DFT results

With r²SCAN, we obtain for Sn₂Au₇Rb₄ (R-3m, No. 166) a ρ_calc of 8.23 g/cm^3, a ΔE vs. competing phases of -24 meV per atom, a crystal binding energy relative to isolated atoms of 2.94 eV/atom and a density of states at the Fermi level of 0.25 per eV per atom.

With r²SCAN+rVV10, we obtain for Cu₂SiTe₃ (Cc, No. 9) a ρ_calc of 5.82 g/cm^3, a ΔE vs. competing phases of 21 meV per atom and a crystal binding energy relative to isolated atoms of 3.52 eV/atom. In experiments on Cu2SiTe3 (cubic or tetragonal), the density is 5.47 g/cm³ (300 K).

With r²SCAN, we obtain for Sc₄O₄Se₃ (Amm2, No. 38) a ρ_calc of 4.75 g/cm^3, a ΔE vs. competing phases of 49 meV per atom and a crystal binding energy relative to isolated atoms of 6.07 eV/atom.

With r²SCAN+rVV10, we obtain for BeZn₇Te₈ (F-43m, No. 216) a ρ_calc of 5.64 g/cm^3, a ΔE vs. competing phases of 9 meV per atom and a crystal binding energy relative to isolated atoms of 2.75 eV/atom.

With r²SCAN+rVV10, we obtain for zincblende cadmium(II) telluride a ρ_calc of 5.75 g/cm^3, a ΔE vs. competing phases of -287 meV per atom and a crystal binding energy relative to isolated atoms of 2.43 eV/atom. In experiments on it, the density is 5.87 g/cm³ (zincblende) and the cohesive energy is 94.6 kcal/mol (atomization energy per formula unit).

Calculations on Ag₂S₃ (Fdd2, No. 43) with r²SCAN+rVV10 yield a ρ_calc of 4.64 g/cm^3, a ΔE vs. competing phases of 113 meV per atom and a crystal binding energy relative to isolated atoms of 3.10 eV/atom.

With r²SCAN, we obtain for Nb₄TiSc₃N (P4/mmm, No. 123) a ρ_calc of 5.93 g/cm^3, a ΔE vs. competing phases of 109 meV per atom, a crystal binding energy relative to isolated atoms of 5.63 eV/atom and a density of states at the Fermi level of 1.11 per eV per atom.

With r²SCAN, we obtain for Y2Sc2Te2Se3S2 (P-1) a ρ_calc of 4.76 g/cm^3 and a crystal binding energy relative to isolated atoms of 4.93 eV/atom.

Calculations on In₂Ag₄ZrMg₅ (P4/mmm, No. 123) with r²SCAN yield a ρ_calc of 6.26 g/cm^3, a ΔE vs. competing phases of 33 meV per atom, a crystal binding energy relative to isolated atoms of 2.78 eV/atom and a density of states at the Fermi level of 0.30 per eV per atom.

With r²SCAN, we obtain for PdSm₂BaO₅ (P4/mbm, No. 127) a ρ_calc of 7.92 g/cm^3 and a ΔE vs. competing phases of -33 meV per atom.

With r²SCAN, we obtain for IrNaO₂ (R-3m, No. 166) a ρ_calc of 9.29 g/cm^3, a ΔE vs. competing phases of 58 meV per atom and a crystal binding energy relative to isolated atoms of 4.62 eV/atom.

With r²SCAN+U+rVV10, we obtain for MoZrO₂F₆ (Amm2, No. 38) a ρ_calc of 4.39 g/cm^3.